Simulation summary

Task: estimate the HSE06 result for the hydrogen interstitial at the interface between SiO2 and the Si0.5Ge0.5(001) substrate (at a coverage of 1.62 × 10¹⁴ atoms cm⁻²) (remark: another sort of site lies lower; a nearly equal site gives another shift; energies inside the oxide are probably several eV too high; an idealized interface; this method failed its lab check).
Answer: interstitial energy in the Si0.5Ge0.5 interior with respect to the main interface site 0.36 eV, energy of an interstitial at the interface relative to the main interface site 0.00 eV, substitutional site energy on the O site at the interface, relative to the main interface site -0.49 eV and interstitial energy in the SiO2 interior with respect to the main interface site 0.88 eV